DFT results

[r2SCAN+U] BaHgNiF₆ (P-31c, #163): magnetic moment at the Ni site = 1.75 μB
[r2SCAN+rVV10] KCuRhBr₆ (C2, #5): magnetic moment at the Cu site = 0.52 μB, magnetic moment at the Rh site = 0.03 μB
[r2SCAN+U] Ba4Nb3VO12 (Im-3m): magnetic moment at the Nb site = -0.08 μB, magnetic moment at the V site = 1.95 μB
[r2SCAN+U] Na₂Ba₆Mn₂Ta₂O₁₇ (P-3m1, #164): magnetic moment at the Mn site = 1.53 μB
[r2SCAN+U] TlMoF6 (C2/m): magnetic moment at the Mo site = 0.53 μB
[r2SCAN+rVV10] Rb3Ac2USe6 (C2/m): magnetic moment at the U site = 2.76 μB
[r2SCAN] Sc2Ni9Cu (P4/mmm): magnetic moment at the Sc site = -0.09 μB, magnetic moment at the Cu site = 0.07 μB
[r2SCAN+U+rVV10] KTl₂MnCl₆ (P-1, #2): magnetic moment at the Mn site = 3.75 μB
[r2SCAN+U] K2PuCl6 (C2/m): magnetic moment at the Pu site = 3.86 μB
[r2SCAN] Sc₅TiCo₆ (Cmmm, #65): magnetic moment at the Ti site = -0.70 μB
[r2SCAN] TlPbCu₂F₈ (I-4, #82): magnetic moment at the Tl site = -0.05 μB
[r2SCAN+rVV10] Na4Ce3PaSe8 (R-3m): magnetic moment at the Ce site = 1.08 μB, magnetic moment at the Pa site = 1.30 μB
[r2SCAN] ZrTa2Co9 (R-3m): magnetic moment at the Zr site = -0.39 μB
[r2SCAN] Ni₅CoS₈ (F-43m, #216): magnetic moment at the Co site = 1.81 μB
[r2SCAN+U] KCa₂CeBr₈ (P2/m, #10): magnetic moment at the Ce site = 1.01 μB
[r2SCAN] Y₂CuAs (Amm2, #38): magnetic moment at the Cu site = 0.04 μB
[r2SCAN] ZnGaCr₄S₈ (F-43m, #216): magnetic moment at the Cr site = 2.83 μB
[r2SCAN] MgMnNi₄ (F-43m, #216): magnetic moment at the Mg site = -0.05 μB, magnetic moment at the Mn site = 4.01 μB, magnetic moment at the Ni site = 0.58 μB
[r2SCAN] Ca2MnIr2 (C2/c): magnetic moment at the Ir site = 0.12 μB
[r2SCAN] TiNi₉In₂ (P4/mmm, #123): magnetic moment at the Ti site = -0.12 μB
[r2SCAN] SrCuMnSe3 (Cmcm): magnetic moment at the Cu site = -0.10 μB, magnetic moment at the Mn site = 4.14 μB
[r2SCAN] Mn₃CoNi₁₂ (P4/mmm, #123): magnetic moment at the Co site = 2.16 μB
[r2SCAN] MnPd₁₄Bi (P4/mmm, #123): magnetic moment at the Mn site = 4.26 μB
[r2SCAN+rVV10] Mn₂V₃Te₈ (C2/m, #12): magnetic moment at the Mn site = 4.03 μB